First-principles data

compound; space group; case; theory; remark; result
NaBaTiBiO6; F-43m; +0.5% biaxial strain in the (001) plane; PBEsol; -; average volume per atom 13.3 Å^3/atom
Ta5Nb2; I4/mmm, tetragonal; biaxially strained by -4.5% in the (001) plane; r2SCAN; -; lattice strain perpendicular to the (001) planes 5.977 %
Sc2S2Se; Immm, orthorhombic; -; MACE-MPA-0 (machine-learned potential); -; average volume per atom 22.9 Å^3/atom
Ag2CdSiS2Se2; C2; -; r2SCAN; -; "onset energy of strong light absorption (abs. coeff. 10/μm) 2.792 eV; reflectance at 589 nm 22.73 %; 589 nm refractive index 2.810; extinction coefficient at 589 nm 0.173; 193 nm refractive index 2.210; extinction coefficient at 193 nm 1.518"
AgHF2; P63/mmc, hexagonal; biaxially strained by +0.8% in the (0001) plane; GLLB-SC; doubtful: the differences between the cells may be largely numerical noise or rounding; hole effective mass m_h* harmonically averaged over directions 4.872 m_e
Au3TaTe4; P-42m, tetragonal; -; r2SCAN+rVV10; -; density of electronic states g(E) within roughly 0.2 eV on either side of the Fermi level 0.085 states/eV per atom
NaBBr4; Cmcm; -; LDA; -; average electron effective mass 0.33 m_e
Ni3Pt5Si4; C2, monoclinic; -; optPBE-vdW; -; formation energy -0.53 eV/atom
Zr6GaP2; P-62m, hexagonal; biaxially strained by +3% in the (0001) plane; r2SCAN+D3(BJ)-ATM+SOC; -; "density of electronic states g(E) within roughly 0.2 eV on either side of the Fermi level 0.310 states/eV per atom; E_strain 26.16 meV/atom; avg. in-plane stress (+ = tension) 7.067 GPa"
InGa2BP4; R3m; -; GFN1-xTB (tight binding); -; average volume per atom 20.7 Å^3/atom
C7H8O2Te; P-1, triclinic; pressure: 4 GPa; rev-vdW-DF2; -; average electron effective mass 1.49 m_e
CsAgS3; C2/c, monoclinic; -; HSE06; -; calculated E_g 2.47 eV
Al2SSeTe; P1; P1 order with 62% unlike pairs; MS2; doubtful: it includes the strain energy of another functional's geometry; configurational energy (Cm ordering taken as zero) -12.40 meV/atom
Mg2CoZn3; R-3m, rhombohedral; -; r2SCAN; -; average volume per atom 14.8 Å^3/atom
AsS2; C2/m; on the lattice of SbS2; HSE06+D3; -; calculated E_g 1.62 eV
ScZrNi4Al2; P-6m2, hexagonal; -; SevenNet-l3i5 (machine-learned potential); -; formation energy -0.62 eV/atom
Nb8Mo6FeNi; Fmmm, orthorhombic; pressure: 6 GPa; r2SCAN; -; "distance from nickel to the furthest atom in its first coordination sphere 3.182 angstrom; volume change -2.561 %"
FePSe; P21/c, monoclinic; -0.75% strain applied along the [001] axis; PBEsol+DMFT; -; "largest paramagnetic-state d-shell local moment at long times 0.005 μ_B; maximum instantaneous local moment of a d shell 1.592 μ_B"
ScNiCr2O6; R3, rhombohedral; -; r2SCAN; not the ground state; "mass density 5.030 g/cm3; mean nearest-neighbour (NN) spacing 1.953 angstrom; lattice parameter a 5.060 angstrom; cell length c 13.56 angstrom; avg. NN distance at the Ni site (6 neighbors) 2.033 angstrom"
Zr4Ti2WBi; Amm2; -; PBEsol; -; lowest q = 0 optical phonon frequency ν_opt (minus sign if imaginary) 54.62 cm^-1
Zr4Ir2Co; R-3m; at 4 GPa; r2SCAN; -; "lattice parameter a 4.553 angstrom; cell length c 22.11 angstrom; mass density 10.14 g/cm3; mean nearest-neighbour (NN) spacing 2.766 angstrom; shortest Zr–X distance (X in the first shell) 2.760 angstrom; distance from zirconium to the furthest atom in its first coordination sphere 2.808 angstrom"
La3Ag2NiSn3; P-62m, hexagonal; -; MACE-MPA-0 (machine-learned potential); -; formation energy -0.57 eV/atom
LaY2In3Se6; C2/c, monoclinic; -; HSE06; -; energy relative to the C2/m ordering with 67% unlike pairs -0.467 meV/atom
P; Pa-3, cubic; pressure: 6 GPa; MS1; doubtful; density of electronic states g(E) within roughly 0.4 eV on either side of the Fermi level 0.304 states/eV per atom
WMo2TiSe8; P3m1, trigonal; +1.2% strain applied along the [11-20] axis; GFN1-xTB (tight binding); doubtful: it relaxed to a cell whose proportions differ from the given one's by over 8%; average volume per atom 19.7 Å^3/atom
CsRbLi2Cd2Te4; C222; -; MN12-SX; -; calculated E_g 2.34 eV
Co2Ag2CuRu; C2/m, monoclinic; -; optPBE-vdW; doubtful: it includes the strain energy of another functional's geometry; formation energy 0.42 eV/atom
Mg5Ni6Al; Immm, orthorhombic; -; r2SCAN; -; "mass density 5.198 g/cm3; mean nearest-neighbour (NN) spacing 2.528 angstrom; lattice parameter a 4.255 angstrom; unit-cell parameter b 5.891 angstrom; cell length c 12.76 angstrom; average distance from the Ni site to its first coordination shell 2.708 angstrom"
CaGa2Se2Te2; Cccm, orthorhombic; biaxially strained by +1.2% in the (001) plane; HSE06; -; average electron effective mass 0.34 m_e
IrCo4Ni2; R3m, rhombohedral; biaxially strained by -1% in the (0001) plane; r2SCAN; -; "lattice parameter a 2.526 angstrom; cell length c 42.95 angstrom; mass density 11.45 g/cm3; mean nearest-neighbour (NN) spacing 2.467 angstrom; shortest Co–X distance (X in the first shell) 2.447 angstrom; distance from cobalt to the furthest atom in its first coordination sphere 2.630 angstrom"
zinc-blende BeSe; F-43m, cubic; biaxially strained by -2% in the (111) plane; GLLB-SC; -; average electron effective mass 0.35 m_e
SnZnSSe; P3m1, trigonal; (0001) in-plane biaxial strain of +3%, no out-of-plane cell relaxation; rev-vdW-DF2; -; "hole effective mass m_h* harmonically averaged over directions 0.429 m_e; E_strain 14.28 meV/atom; avg. in-plane stress (+ = tension) 2.888 GPa"